First-principles data

Calculations on one impact of a neutral 15 eV He atom on bare W(100) (incident along the normal, on a line that passes 1.16 Å from W at the top and 1.63 Å from W at the top, slab at 0 K, depths below the host's highest atom, negative above it) with r2SCAN molecular dynamics (remark: one trajectory, not a mean) yield a kinetic energy of the projectile (at 0.5 fs) of 14.96 eV, a kinetic energy of the projectile (at 2.9 fs) of 14.83 eV, a kinetic energy of the projectile (at 5.3 fs) of 14.49 eV, a kinetic energy of the projectile (at 7.8 fs) of 13.50 eV, a kinetic energy of the projectile (at 10.5 fs) of 9.28 eV and a kinetic energy of the projectile (at 13.9 fs) of 5.82 eV. With r2SCAN molecular dynamics, we obtain for one impact of a neutral 50 eV Ar atom on Si(100)-(2×1) with Br-saturated dimers (1 Br on each dimer Si) (incident along the normal, aimed at a point 0.1 Å from the highest atom, which is Br, on a line that passes 0.10 Å from Br 2.1 Å above the top and 0.70 Å from Si at the top, slab at 0 K, depths below the host's highest atom, negative above it) (remark: one trajectory, not a mean) a kinetic energy of the projectile (at 0.8 fs) of 50.01 eV, a kinetic energy of the projectile (at 5 fs) of 49.98 eV, a kinetic energy of the projectile (at 9.2 fs) of 49.33 eV, a kinetic energy of the projectile (at 13.5 fs) of 44.30 eV, a kinetic energy of the projectile (at 19.5 fs) of 6.62 eV and a kinetic energy of the projectile (at 33.1 fs) of 8.13 eV. Calculations on one impact of a neutral 4 eV Xe atom on bare Pt(111) (incident at 45° from the normal, on a line that passes 1.40 Å from Pt at the top and 1.12 Å from Pt at the top, slab at 0 K, depths below the host's highest atom, negative above it) with r2SCAN molecular dynamics (remark: one trajectory, not a mean) yield a kinetic energy of the projectile (at 160.8 fs) of 1.96 eV, a kinetic energy of the projectile (at 172.8 fs) of 1.90 eV, a kinetic energy of the projectile (at 244.8 fs) of 2.47 eV, a kinetic energy of the projectile (at 316.8 fs) of 2.54 eV, a kinetic energy of the projectile (at 352.8 fs) of 2.51 eV and a kinetic energy of the projectile (at 424.8 fs) of 2.45 eV.